{"formula": "Cd₃Hg₂S₅", "sg": "Imm2, #44", "case": "+1.5% equibiaxial strain in (001), other strain components zero", "xc": "HSE06", "computed band gap [eV]": 1.3}